1. beta-N$_4$Si$_3$, Y atom occupying a Si lattice site, charge +1, spin 1, about Cs symmetry, nucleus: N with 3 Si at 1.74 to 1.78 Å, 2.78 Å from the atom with the most spin, mean of 2 alike: PBEsol on HSE06 geometries isotropic ¹⁴N hyperfine coupling a 2.87 MHz, axial ¹⁴N hyperfine coupling b (A∥ = a + 2b) 3.31 MHz, quadrupole coupling eQVzz/h of ¹⁴N -1.15 MHz, net spin on the atom (in its Voronoi cell) 0.123 electrons
2. 4H-CSi, K interstitial, at the global minimum of its migration energy profile: HSE (remark: depends on the cell's size; not checked against measurements) relaxation volume (charge +1, Fermi level at the valence band top) 19.6 Å³, relaxation volume (charge +1, Fermi level at the conduction band bottom) 19.9 Å³